{"compound": "Ta₄Mn₅CoAl₂(203̄) surface", "space_group": "C2/m", "method": "r2SCAN", "surface formation energy [J/m2]": 2.66}
{"compound": "HfW₄C₅(101̄0) surface", "space_group": "P6₃/mmc", "method": "r2SCAN", "surface formation energy [J/m2]": 3.30}
{"compound": "Sc₂PtAl(110) surface", "space_group": "P4/mmm", "method": "r2SCAN", "surface formation energy [J/m2]": 1.39}
{"compound": "Ge₂MoO₇(100) surface", "space_group": "C2", "method": "r2SCAN", "surface formation energy [J/m2]": 0.43}
{"compound": "Mg2NF", "space_group": "R-3m", "system": "(0001) surface", "method": "r2SCAN", "remark": "may be polar", "surface formation energy [J/m2]": 1.31}
{"compound": "MgV₂Pd₂(001) surface", "space_group": "I4/mmm", "method": "PBEsol", "surface formation energy [J/m2]": 1.55}
{"compound": "LiTa3Ir3AlSn2", "space_group": "Imm2", "system": "(100) surface", "method": "r2SCAN", "surface formation energy [J/m2]": 2.32}
{"compound": "CdIn₂SnAs₄(102) surface", "space_group": "I4̄", "method": "r2SCAN+rVV10", "surface formation energy [J/m2]": 0.69}
{"compound": "Cs2BaSnTe4", "space_group": "I-42m", "system": "(110) surface", "method": "r2SCAN+rVV10", "surface formation energy [J/m2]": 0.26}
{"compound": "Ta3O", "space_group": "R-3c", "system": "(10-17) surface", "method": "r2SCAN", "surface formation energy [J/m2]": 2.30}
{"compound": "Al₂W₃N₆(021) surface", "space_group": "Cmcm", "method": "r2SCAN", "remark": "perhaps lowered by a distortion", "surface formation energy [J/m2]": 2.23}
{"compound": "CsEuMgF₆(110) surface", "space_group": "Imma", "method": "r2SCAN+rVV10", "remark": "perhaps lowered by a distortion", "surface formation energy [J/m2]": 0.58}
{"compound": "Cs₄AgSb₂Cl₁₂(211) surface", "space_group": "P4/mmm", "method": "r2SCAN", "surface formation energy [J/m2]": 0.20}
{"compound": "Na4MgWO6", "space_group": "P-1", "system": "(001) surface", "method": "r2SCAN+rVV10", "remark": "may be polar", "surface formation energy [J/m2]": 1.22}
{"compound": "LaThCo₄B₄(110) surface", "space_group": "F222", "system": "spin-paired calculation", "method": "r2SCAN", "surface formation energy [J/m2]": 1.71}
{"compound": "ordered In₀.₅Al₀.₅N(320) surface", "space_group": "Pna2₁", "method": "r2SCAN", "surface formation energy [J/m2]": 1.93}
{"compound": "K2Na2CdSbAs", "space_group": "R3m", "system": "(10-14) surface", "method": "r2SCAN", "surface formation energy [J/m2]": 0.25}
{"compound": "Be₄BP(001) surface", "space_group": "Pnma", "method": "r2SCAN", "surface formation energy [J/m2]": 1.06}
{"compound": "InSn₃Sb(401) surface", "space_group": "C2/m", "method": "r2SCAN+rVV10", "surface formation energy [J/m2]": 0.60}
{"compound": "Zr₃GeO₈(105) surface", "space_group": "I4̄2m", "method": "r2SCAN", "surface formation energy [J/m2]": 1.57}
{"compound": "ThCo₂(105) surface", "space_group": "I4₁/amd", "method": "r2SCAN", "surface formation energy [J/m2]": 1.65}
{"compound": "In₆ReO₁₂(0001) surface", "space_group": "R3̄", "method": "r2SCAN", "surface formation energy [J/m2]": 0.75}
{"compound": "NaCaNi₂Ti₈N₁₂(201) surface", "space_group": "C2/m", "method": "r2SCAN", "surface formation energy [J/m2]": 1.31}
{"compound": "TaMn₂Fe₆(031) surface", "space_group": "Imm2", "method": "r2SCAN", "surface formation energy [J/m2]": 2.40}